DFT results

| Crystal | System | Functional | Remark | Reaction barrier referenced to the separately adsorbed reactants [eV] |
|---|---|---|---|---|
| reaction NiCl2* + Si* → NiCl* + SiCl* on Ni/Si-terminated NiSi(111) precovered with 2.6 Si per nm² | A = 1.16 nm² | r2SCAN+rVV10//rev-vdW-DF2 | the same calculation in rev-vdW-DF2 missed its lab check on clean surfaces' barriers; it may split as it lands | 0.45 |